Calculations on monoclinic Bi14O24S (Cm, monoclinic) with r2SCAN shifted to the HSE06 gap yield an onset of direct absorption at 1 per μm of 4.09 eV, a computed onset above band gap of 0.16 eV, an onset of direct absorption at 10 per μm of 4.34 eV, a direct absorption at 589 nm of 0.00 per μm and an efficiency of an ideal solar cell 0.5 μm thick by direct absorption of 0.0 %.